DFT results

A v(Nb)[0] center (site 2 of 3) in Nb₃WV₂C₆ [Pm] (24-atom simulation cell) was studied in r²SCAN, where its average outward movement of the atoms coordinating the defect site equals 0.000 angstrom and its max. displacement of host atoms equals 0.218 angstrom.
A Bi(Ge) center (site 2 of 3) in wollastonite-type CaGeO₃ (substituted fraction x = 1/6) was studied in r2SCAN+D3(BJ)-ATM, where its substitution energy E_sub equals 3.9 eV.
Within mBJ, BaAu₂SnS₄ [I222] is found to have a hole eff. mass (directional harmonic avg.) of 0.714 m0.
Sn substituting for Al (site 2 of 2) in Ga4Al4PAs7 [R3] (1 in 8) was studied in r²SCAN, where its substitution energy E_sub equals 1.3 eV.
Within GGA-PBEsol, the UAuSn(112̄0) surface [P6₃/mmc] (5.0 Å thick film) is found to have an E_vac − EF of 4.1 eV.
the BaSF(100) surface [C2/m] (11.7 Å thick film) was studied in DFT-LDA (remark: doubtful: it includes the strain energy of another functional's geometry), where its γ_surf equals 0.7 J m⁻².
Within r²SCAN, a Hᵢ[0] center in Ba₄SrSn₃O₁₂ [Im3̄m] (40-atom simulation cell) is found to have a mean density of states in a window of roughly ±0.4 eV centred on EF of 0.723 states/eV per atom.
A Re(Si) center in L12 Ni₃Si (doped with 25% rhenium) was studied in HSE03, where its mean density of states in a window of roughly ±0.4 eV centred on EF equals 0.525 states/eV per atom.
Within BEEF-vdW, Ta substituting for Hf (14-fold site) in Hf4O [C2/c] (1 in 24) is found to have a substitution energy E_sub of 0.8 eV.
A Br(Se) center (site 6 of 8) in a sheet of HfPt₄S₂Se₈ (substituted fraction x = 1/16) was studied in r²SCAN (remark: doubtful: the cells may differ in a second way, such as a distortion that only some of them made, so their differences needn't come from the stated change), where its substitution energy E_sub equals 0.6 eV.
Within mBEEF, the Hg₂STe(110) surface [I4̄2d] (4.4 Å thick film) (remark: doubtful: it includes the strain energy of another functional's geometry) is found to have a γ_surf of 0.1 J m⁻².
the Ti₂MnIn(110) surface [P4/mmm] (8.5 Å thick film) was studied in WC (remark: doubtful: it includes the strain energy of another functional's geometry), where its γ_surf equals 1.9 J m⁻².